Calculated properties

non-crystalline In-Zn oxide of metal composition In:Zn = 1:1, O atom (bonded to 2 In and 2 Zn; 3.34 Å from the defect) at interstitial H (charge -1; as H on metal; nearest metals Zn at 1.6 Å, Zn at 1.8 Å, In at 2.6 Å, In at 2.8 Å and Zn at 3.2 Å); LAK on r2SCAN geometries (remark: such values missed their lab check; a learned potential made the glass; usually not the lowest form at this charge; includes a lasting rearrangement of the glass); ¹⁷O quadrupole coupling constant (C_Q): 2.18 MHz
Ru_2/ML-MoSe2 (ML = monolayer), most favorable adsorption geometry found, cluster unreacted with the surface; DFT (PBEsol) (remark: the same calculation in r2SCAN+rVV10 missed its lab check; rests on an intact structure that is metastable against reacting with the surface; a cluster changed between flat and heaped in this method; the flat form isn't level); energy gain per atom on clustering of isolated adatoms (positive if clustering is favourable): 0.22 eV; energy to remove one atom from the cluster as an isolated adatom: 0.44 eV; formation energy per metal atom (reference: bulk metal): 4.21 eV; per-atom atomization energy of the supported cluster, to free atoms and the bare surface: 3.56 eV
amorphous Al2O3 with 7.2 OH per nm², reaction Si(nBu)(OH)3 → C4H11O3Si* + H* (by O-H scission; Si(nBu)(OH)3 = butyltrihydroxysilane), 1.11 nm² cell; r2SCAN+rVV10 (remark: not checked against measurements; one patch of a glass that a learned potential made; the slab has a lower form); ΔE, separated reactants → adsorbed products: -1.57 eV
Ge vacancy near the SiO2/Si0.75Ge0.25(001) interface (Si0.75Ge0.25 strained to Si), 7.7 Å into Si0.75Ge0.25 from interface no. 1, site having 1 Ge and 3 Si atoms as bonding partners; HISS (remark: one site in one model; shallow levels aren't counted); thermodynamically stable charge state for E_F at the Si0.75Ge0.25 valence band maximum: 1 e; q (E_F at Si0.75Ge0.25 CBM): -2 e
a free-standing (001) film of 3 cation layers cut from polar orthorhombic (Pca21) Hf0.5Zr0.5O2, polar axis c, Hf and Zr in alternate planes, with 1 × (OH⁻ added on the positive face and H⁺ added on the negative face) per 26 Å² cell; r2SCAN+rVV10 (remark: not checked against measurements); normalised mid-film polar displacement δ/δ_bulk along the bulk displacement direction: 113 %; mid-film cation–anion polar displacement (in-plane magnitude): 0.030 Å; polar displacement of cations relative to anions at the film center, toward the positive surface: 0.328 Å
antipolar Pbca phase of HfO2 with Al substituted on 6.25% of the cation sites and 1.56% of the O sites vacant for charge compensation, on a (001) polar-phase template at -3% epitaxial strain, in its own energetically favored orientation, one Hf30Al2O63 quasirandom configuration; DFT (PBEsol) (remark: not checked against measurements); short lattice constant of the pseudocubic cell: 4.848 Å; intermediate pseudo-cubic cell parameter: 5.062 Å; longest edge of the pseudocubic cell: 5.232 Å
the gas-phase dissociative electron attachment e⁻ + InMe(iBu) → InMe + iBu⁻; r2SCAN-D4//ωB97X-D3(BJ) (remark: not checked against measurements); thermochemical threshold at 0 K: 1.01 eV
wurtzite Ga0.75Sc0.25N alloyed with B at 12.5% of the cation sites, σ = 0, single SQS configuration, Ga30Sc12B6N48; r2SCAN+rVV10 (remark: not checked against measurements); static dielectric constant in the c-plane, strain-clamped: 12.06; ε_zz (static, z ∥ c) at constant strain: 14.31
silver subfluoride (Ag2F) (space group P-3m1), r2SCAN structure; LAK; v_F (Fermi-surface average): 11.3 ×10⁵ m/s
wurtzite GaN (space group P63mc), Mn on Ga's site, neutral, 4 unpaired electrons, 1e20 defects/cm³, averaged over directions; r2SCAN + T-matrix and Boltzmann transport (remark: this method missed its lab check; leaves out scattering by the defect's spin or reorientation); relative lowering of the 300 K lattice thermal conductivity: 47 %; additional thermal resistivity at 300 K: 3.7 m K/kW
decomposition of adsorbed SiH to H and Si adatoms over nickel/silicon-terminated NiSi(111); RPBE//rev-vdW-DF2; E_TS − E_IS, with the adsorbed reactant as initial state: 0.60 eV
β-trisilicon tetranitride, Si-site Ti (Ti_Si), charge -2, spin 1, about Cs symmetry, nucleus: Si with 4 N at 1.63 to 1.76 Å, 3.0 Å from the atom with the most spin, mean of 2 alike; HSE06 hybrid DFT; Voronoi spin population of the atom: 0.016 electrons; s-projected spin magnetization within the atom's PAW sphere: 0.004 electrons; site-projected net spin of p character (PAW sphere): 0.006 electrons; N_d↑ − N_d↓ in the atom's PAW sphere: 0.002 electrons
the reaction Pt(CH3)3Cp(g) + 1/3 Si3H8(g) → PtSi(s) + CpH(g) + 3/2 C2H4(g) + 7/3 H2(g); r2SCAN+rVV10//rev-vdW-DF2 (remark: this method missed its lab check, putting depositions too far uphill); electronic reaction energy ΔE_r: -1.19 eV; Gibbs reaction energy at 200 °C, all gases at 1 bar each: -3.48 eV; Gibbs reaction energy at 300 °C, all gases at 1 bar each: -3.89 eV; Gibbs reaction energy at 400 °C, all gases at 1 bar each: -4.29 eV
pristine W(110) compared to a-SiO2 with a surface OH density of 4.1 per nm², initial uptake of HfCl4 after the inhibitor trichloro(propyl)silane (100 Pa; a layer with a one-molecule gap in each cell wherever it stays), at 10 Pa precursor; transition-state theory on rev-vdW-DF2//r2SCAN+rVV10 (no better than guessing on published processes) (remark: this method missed its lab check on sticking probabilities; first steps on ideal surfaces, not a film's selectivity; one patch of a glass that a learned potential made; the slab has a lower form; this approach missed its lab check on selectivity; uptake on W(110) is rough); log10 of the uptake rate ratio of W(110) to SiO2 at 150 °C: 0.1; log10 of the uptake rate ratio of W(110) to SiO2 at 250 °C: 0.4
a-InGaZnO (In:Ga:Zn = 5:1:3), In atom (bonded to 6 O; 2.58 Å from the defect) at an O vacancy holding two H (charge +2; as one H on metal and a hydroxyl; the missing O was bonded to 3 In and 1 Zn; nearest metals In at 2.0 Å, In at 2.5 Å, In at 2.6 Å, Zn at 2.6 Å and In at 3.6 Å); r2SCAN meta-GGA (remark: such values missed their lab check, which had only other elements; a learned potential made the glass); indium-115 quadrupolar coupling C_Q: -135 MHz; EFG asymmetry parameter η: 0.88
BBB(a) → B2(a) + B(a) on Al3Sc(111)-Al/Sc; harmonic transition-state theory on RPBE//rev-vdW-DF2 (remark: the surface itself rearranges; an adsorbed atom has sunk below the surface); log10(k_rev/s⁻¹) at 300 °C, per site at unit coverages: -1.8
hydroxylated monoclinic ZrO2(-111), with 4.5 bridging OH per nm², carrying the product of O-H* + RuCp2 → O-Ru(C5H5)* + CpH, reaction Ru(C5H5)* + H2 → RuH* + CpH, 1.33 nm² of surface per supercell; optB88-vdW//r2SCAN+rVV10 (remark: not checked against measurements; a lower path may exist; the precursor's own reaction is doubtful); activation barrier relative to the adsorbed state: 2.17 eV; E_TS − E(separated reactants): 2.10 eV
HF2⁻-mediated In–P bond scission in the InP model cluster In(OH)2(H2O)-PH2 in water, 3 additional explicit H₂O, etchant at 1 mol L⁻¹, path starting with binding of the new group at the metal center; ωB97M-V/SMD//B3LYP-D4 (remark: this method missed its lab check; includes the metal's uptake of water; the metal may hold too few waters); reactant complex (RC) electronic energy relative to infinitely separated reactants: -104.1 kJ/mol; electronic energy of TS1 (In–F bond formation) relative to the isolated reactants: -74.0 kJ/mol; ΔE_elec of Int1 (incoming non-aqua ligand coordinated to the metal, bond not yet cleaved) relative to infinitely separated reactants: -114.3 kJ/mol; electronic energy of TS2 (H transfer) relative to the separated reactants: -21.1 kJ/mol; second-intermediate electronic energy (bond not yet cleaved, incoming non-water group coordinated to the metal, zero at infinitely separated reactants): -65.6 kJ/mol; electronic energy of TS3 (In-P bond cleavage) relative to the separated reactants: -58.7 kJ/mol
V3Co (space group Pm-3n), r2SCAN structure; r2SCAN meta-GGA; ballistic-limit conductance per cross-sectional area, current crossing the (001) plane: 0.525 ×10¹⁵ S/m²; ballistic-limit conductance per cross-sectional area, current crossing the (110) plane: 0.533 ×10¹⁵ S/m²; ballistic-limit conductance per cross-sectional area, current crossing the (111) plane: 0.552 ×10¹⁵ S/m²
single Mg adatom on Si(111), with one CH3 on each top Si atom; transition-state theory on rev-vdW-DF2 (remark: the same calculation in r2SCAN+rVV10 missed its lab check on barriers; the prefactor is assumed, and may be tenfold off; only a scale, as the barrier is under 3 kT); k_hop per path along the easiest direction (T = 25 °C): 5.5e+12 s⁻¹; k_hop per path along the easiest direction (T = 100 °C): 7.1e+12 s⁻¹; k_hop per path along the easiest direction (T = 250 °C): 1e+13 s⁻¹; k_hop per path along the easiest direction (T = 400 °C): 1.3e+13 s⁻¹
H on Se's site in free-standing monolayer InSe; HSE06 hybrid DFT; thermodynamically stable charge state with the Fermi level at mid-gap: 1 e; most positive thermodynamically stable charge: 1 e; stable charge state, min.: -1 e
atomic N adsorbed on amorphous SiO2 with 2.1 OSiMe3 and 2.1 OH per nm², coverage 0.69 per nm², reacted: CH3N (with CH3 from the surface, on Si); ωB97M-V//r2SCAN+rVV10 (remark: not checked against measurements; one small patch, and a learned potential made the glass; the surface is metastable, as it has a lower form; other products may be lower); energy change on reactive adsorption of the gas-phase molecule (negative if exothermic): -3.18 eV
O vacancy with added H near the amorphous SiO2/amorphous InGaZnO4 interface (model 2), z = 3.4 Å into amorphous InGaZnO4, with z = 0 at interface 2; r2SCAN meta-GGA (remark: one site in one model; the passivant doesn't stay bonded at the defect; its depth differs with its charge; this method missed its lab check); O–H interatomic distance, q = +3: 0.971 Å; ν̃_harm(O-H), charge state +3: 3668 cm-1; anharmonic ν(O-H), q = +3: 3484 cm-1; harmonic ν̃(O–D) for defect charge +3: 2670 cm-1; anharmonic O-D stretch wavenumber at charge state +3: 2572 cm-1
gaseous Mo(C4H6)(CO)2⁺, doublet, cation of: (butadiene)dicarbonylmolybdenum; ωB97M-V//ωB97X-D3(BJ) (remark: a ground state's spin is unsure); change in electronic energy from doublet to quartet: 0.14 eV